DFT results

At the r2SCAN+rVV10 level, perovskite BaTiO3 with 4 Nd for Ba and 4 Al for Ti in 8 formula units (one quasi-random cell, stress-free, space group Cc) (remark: not checked against measurements) shows a mean Al–X distance (X = bonded atom) of 1.933 Å, a minimum bond length around Al of 1.896 Å, an effective coordination number of Al of 6, a greatest distance of any Al atom from its ideal site of 0.03 Å and a greatest distance of any O atom from its ideal site of 0.28 Å.